Simulation summary

Formula	Space group	System	Method	Remark	Average electron effective mass [m₀]
Ba2SnTiO6	Fm-3m	-	TASK	doubtful	3.37
CsRb3Ge2Cl6Br2	Amm2	-	LDA	doubtful	0.26
RbTlI2	R-3m	-	r²SCAN	-	0.44
Pb3ZnSSe3	Amm2	-	HSE06	-	0.24
SrMgBiI	R-3m	-	LDA	doubtful	0.34
Cs2KMoCl6	Fm-3m	-	optPBE-vdW	doubtful	2.22
tetragonal CaTiO3	I4/mcm	-	HSE06	doubtful	0.77
Cu2HfSe3	P21/m	-	optB88-vdW	-	0.58
Ge4Zn2O4BrCl3	P1	-	rev-vdW-DF2	-	0.53
As5P3	P1	-	vdW-DF2	-	0.26
Cd5SeS2Te2	Cm	-	TPSS	-	0.08
α-PbO2-type GeO2	Pbcn	-	r²SCAN	-	0.24
Al5Ga3N4P4	P1	-	LMBJ	-	0.47
CaV2O5	Cmcm	-	r²SCAN+D3(BJ)	doubtful	3.31
Sr2Ba3CdPb2Te8	C2/m	-	r²SCAN	-	0.18
Sb4AsPTeS3	Cm	-	MS-B86bl	doubtful: the gap is so narrow that the bands may be inverted	0.13
InGaBP3	Cm	-	r²SCAN	doubtful	0.36
half-Heusler ZrPdGe	-	-	LAK	-	0.76
Hg2Mg4SSe5	Cm	-	PBEsol	-	0.14
Mo2SSe2Te	Cm	-	MGGAC	-	0.67
CsRb2Ag3As2	R-3m	-	PBEsol	-	0.28
HfZrTi2S8	C2/m	-	r²SCAN	doubtful	0.61
HfSnS4	Pmc21	-	vdW-DF-cx	doubtful: the gap is so narrow that the bands may be inverted	0.62
BaBi2O4	R-3m	sheet, 2 layers	HISS	-	1.29
Rb2K2Cd2SnSi	Amm2	-	r²SCAN	-	0.58
MgCd2ZnTeS3	Cm	-	PBEsol	-	0.15
La2FeSnO6	R-3	-	r²SCAN	not the ground state	1.81
Na2Li2MgZnTe4	Cm	-	HSE06	-	0.19
ZnSnPSb	Cc	-	r²SCAN	-	0.05
K2AgBr5	I4mm	-	HSE06	-	0.40
Pb4Cd2Te5Se	C2/m	-	HSE06	-	0.18
VPO5	P4/nmm	-	rVV10	-	1.99